When the (10-10) surface of trigonal Cd2 Mg1 Se3 (P-3m1, #164) (13.7 Å film) is calculated with HSE06, the surface formation energy is 0.5 J/m2. When the (001) surface of Hf5Bi4 (I4/m) (5.7 Å film) is calculated with PET-OMat-S (machine-learned potential), the surface formation energy is 1.0 J/m2. When the (10-10) surface of ScCoGe (P-62m) (5.5 Å film) is calculated with r2SCAN (remark: doubtful: the cells may be in different spin or electronic states, so their differences needn't come from the stated change), the surface formation energy is 1.9 J/m2. We ran r2SCAN+SOC on the (100) surface of tetragonal Au1 Ba1 Ge1 In2 (I4mm, #107) (9.3 Å film) and found that its surface formation energy is 0.7 J/m2. We ran PBEsol on the (10-10) surface of hexagonal Co3 Ta1 (P63/mmc, #194) (8.8 Å film) and found that its surface formation energy is 3.2 J/m2. We ran PBEsol on the (11-20) surface of hexagonal Cl1 H1 O1 Sr1 (P63mc, #186) (8.2 Å film) and found that its surface formation energy is 0.5 J/m2. We ran HISS+SOC on the (110) surface of orthorhombic In3 P2 Sb1 (Cmc21, #36) (12.7 Å film) (remark: doubtful: it includes the strain energy of another functional's geometry) and found that its surface formation energy is 0.5 J/m2. We ran PBEsol on the (11-20) surface of MgZn3Se3Te (R3m) (8.2 Å film) and found that its surface formation energy is 0.4 J/m2. We ran LDA on the (10-10) surface of Zr2Pd4ZnAl (P-3m1) (7.4 Å film) (remark: doubtful: it includes the strain energy of another functional's geometry) and found that its surface formation energy is 2.3 J/m2. We ran HSE06 on the (010) surface of orthorhombic Ni1 Sc6 Zn5 (Cmmm, #65) (13.9 Å film) (remark: doubtful: it includes the strain energy of another functional's geometry) and found that its surface formation energy is 1.4 J/m2. We ran PBEsol on the (11-20) surface of rhombohedral Ga4 Hg1 Sb4 Te1 (R3m, #160) (4.4 Å film) and found that its surface formation energy is 0.4 J/m2. We ran HSE06 on the (100) surface of tetragonal Am1 Cl1 O1 (P4/nmm, #129) (9.9 Å film) (remark: doubtful: it includes the strain energy of another functional's geometry) and found that its surface formation energy is 0.7 J/m2.